We ran r2SCAN0 on VHfO4 (space group P-4m2) and found that its net magnetic moment is 0.17 μB/atom.
We ran LAK on RuTiSrBaO6 (space group P4mm) (remark: doubtful) and found that its net magnetic moment is 0.20 μB/atom.
When Fe2Co3Ni (space group Cm) is calculated with DFT (PBE), the net magnetic moment is 1.83 μB/atom.
When Pd2CoHf3Si3 (space group P2_1/m) is calculated with DFT (PBE), the net magnetic moment is 0.00 μB/atom.
When NbCrN2 (space group P4/mmm) (+0.8% strain applied along the [001] axis) is calculated with DFT (PBEsol), the net magnetic moment is 0.58 μB/atom.
When an isolated sheet of NiClBr is calculated with DFT (PBEsol), the net magnetic moment is 0.67 μB/atom.
We ran DFT-LDA on ZrVSSe3 (space group P3m1) and found that its net magnetic moment is 0.18 μB/atom.
When In3Ni3Sr (space group Pmmn) is calculated with DFT (PBE), the net magnetic moment is 0.00 μB/atom.
When VLu3O7 (space group C222_1) is calculated with PBE+U, the net magnetic moment is 0.00 μB/atom.
When WVO4 (space group I-4m2) is calculated with optB88-vdW, the net magnetic moment is 0.42 μB/atom.
When L21 GaMnNi2 is calculated with DFT (r2SCAN), the net magnetic moment is 1.19 μB/atom. When GaMnNi2 (Fm-3m) is measured, the saturation moment per atom is 1.05 μB.
When an isolated sheet of NbCrSe4 (strained -1.2% along both in-plane axes) is calculated with hybrid DFT (HSE06) (remark: doubtful: the run may have ended in a false, metastable or unconverged electronic or spin state), the net magnetic moment is 0.48 μB/atom.
When rock-salt chromium nitride is calculated with DFT (PBEsol) (remark: not the ground state), the net magnetic moment is 0.87 μB/atom.
We ran mBJ on FeY2NaO6 (space group R-3) (+3% strain applied along the [0001] axis) and found that its net magnetic moment is 0.30 μB/atom.
We ran DFT (PBEsol) on CeY (space group R-3m) and found that its net magnetic moment is 0.42 μB/atom.
We ran DFT (r2SCAN) on FePtK3O4 (space group Cmcm) and found that its net magnetic moment is 0.00 μB/atom.
When Nb2Cr3N5 (space group R-3m) (pressure: 3 GPa) is calculated with DFT-LDA, the net magnetic moment is 0.52 μB/atom.
We ran DFT (PBE) on an isolated sheet of SnGeRhVTe6 (strained +4.8% along both in-plane axes) and found that its net magnetic moment is 0.20 μB/atom.
We ran PW91 on In2FeRu (space group P4/mmm) (pressure: 6 GPa) (remark: doubtful) and found that its net magnetic moment is 0.49 μB/atom.
When TaWCo6 (space group P4/mmm) is calculated with DFT (PBE) (remark: doubtful), the net magnetic moment is 0.12 μB/atom.
We ran WC on NbTiCrN3 (space group P-3m1) and found that its net magnetic moment is 0.34 μB/atom.
When Ni3Co3Fe2 (space group Fmmm) is calculated with DFT (PBE), the net magnetic moment is 1.49 μB/atom.
When cesium nickel chloride (space group P6_3/mmc) (+2.4% strain applied along the [0001] axis) is calculated with vdW-DF-cx, the net magnetic moment is 0.40 μB/atom.
When an isolated sheet of CrTiCl6 is calculated with DFT (PBEsol), the net magnetic moment is 0.50 μB/atom.
When MoZrS4 (space group P2/m) is calculated with r2SCAN+rVV10, the net magnetic moment is 0.28 μB/atom.
We ran DFT (PBEsol) on an isolated sheet of MoVSeTe3 (strained +1.2% along both in-plane axes) and found that its net magnetic moment is 0.14 μB/atom.
We ran DFT (PBEsol) on an isolated sheet of VHfS4 (+1.6% in-plane uniaxial strain perpendicular to the shortest lattice vector) and found that its net magnetic moment is 0.17 μB/atom.
We ran DFT (PBEsol) on Co2Pb9Ca (space group P6/mmm) and found that its net magnetic moment is 0.11 μB/atom.
We ran SCAN on Ni2EuAs2 (space group I4/mmm) and found that its net magnetic moment is 1.38 μB/atom.
We ran DFT (r2SCAN) on ReTiSSe3 (space group P3m1) (constrained to the NbReSSe3 lattice) and found that its net magnetic moment is 0.11 μB/atom.
When LiCo3O6 (space group C2/m) is calculated with DFT (r2SCAN), the net magnetic moment is 0.20 μB/atom.
We ran PBE+U on CrMn4O8 (space group C2/m) and found that its net magnetic moment is 1.39 μB/atom.